{"compound": "triclinic CeHf3O8", "space_group": "#2", "method": "r²SCAN", "Frohlich coupling (hole)": 4.1}
{"compound": "MgO", "method": "r²SCAN", "Frohlich coupling (hole)": 4.0, "Frohlich coupling (electron)": 1.7}
{"compound": "MgCdSe2", "space_group": "P3m1", "method": "r²SCAN", "Frohlich coupling (hole)": 1.4, "Frohlich coupling (electron)": 0.58}
{"compound": "CdZn2O3", "space_group": "Cc", "method": "r²SCAN", "Frohlich coupling (hole)": 1.5, "Frohlich coupling (electron)": 0.45}
{"compound": "beta-Si3N4", "space_group": "#176", "method": "r²SCAN", "Frohlich coupling (hole)": 1.4, "Frohlich coupling (electron)": 1.0}